Calculated properties

When cubic ordered Si₀.₅Sn₀.₅ [F4̄3m] (+1.5% biaxial strain in the (111) plane) is calculated with rMS-RPBEl, the calculated minimum vertical band gap is 0.576 eV.
When rhombohedral Ca₃NiMnO₆ [R3̄c] is calculated with hybrid DFT (HSE06) (remark: not the ground state), the total magnetic moment per atom is 0.45 μ_B/atom.
When triclinic C₁₂H₁₆Cl₄N₂O₆Pt [P1̄] is calculated with DFT (LDA) (remark: doubtful), the direction-averaged hole mass mh (harmonic mean) is 8.751 mₑ.
When orthorhombic MgPb₃Se₂Te₂ [Cmmm] is calculated with DFT (r2SCAN), the atomic volume is 30.1 Å³ per atom.